1. Hf<sub>2</sub>SnS<sub>6</sub> (P-31m), nanosheet, 1 ML: rVV10 energy of formation -1.16 eV per atom
2. rock-salt cerium nitride, neutral V<sub>Ce</sub>, 32-site supercell: OFR2 density of states within about 0.4 eV of the Fermi level 1.096 states/eV per atom, spin polarisation near the Fermi level 37.55 %, largest spin moment on one atom 0.472 μB
3. 4H(b)-tantalum diselenide, Ge<sub>Se</sub> (site 1 of 2), 1 of 24 replaced: SCAN+rVV10 density of states within about 0.4 eV of the Fermi level 0.521 states/eV per atom
4. BaCa<sub>2</sub>O<sub>3</sub> (P-3m1): DFT-r2SCAN calculated band gap 2.92 eV
5. Sc<sub>5</sub>In<sub>4</sub>Ga (P4/mmm), neutral In<sub>Ga</sub>, 40-site supercell: DFT-PBEsol density of states within about 0.4 eV of the Fermi level 0.845 states/eV per atom
6. Zr<sub>2</sub>TiMoC<sub>4</sub> (C2/m), neutral V<sub>Ti</sub>, supercell size: 32 atoms, reference: pure elements: DFT-r2SCAN defect formation energy 6.87 eV
7. ZrTiV<sub>2</sub>N<sub>4</sub> (R-3m), P<sub>N</sub> (next to 3 Ti and 3 Zr), 12.5% P doping: DFT-HSE06 density of states within about 0.4 eV of the Fermi level 0.353 states/eV per atom
8. MgRh4Zn2Ge (P4/mmm): PBEsol+DMFT calculated band gap 0.00 eV
9. La<sub>2</sub>Y<sub>2</sub>Sn<sub>2</sub>O (I4/mmm): DFT-PBEsol density of states within about 0.4 eV of the Fermi level 0.796 states/eV per atom
10. Cs<sub>2</sub>ScAgF<sub>6</sub>(110) surface (Fm-3m), thickness t = 6.3 Å: r2SCAN+rVV10 ionization potential 6.65 eV
11. Zr<sub>2</sub>AlC(11-20) surface (R-3m), thickness t = 6.6 Å: r2SCAN+SOC work function 3.07 eV
12. Sc<sub>4</sub>Os<sub>7</sub>Ge<sub>6</sub> (Im-3m), Mg<sub>Sc</sub>, 1 of 8 replaced: DFT-r2SCAN density of states within about 0.4 eV of the Fermi level 0.727 states/eV per atom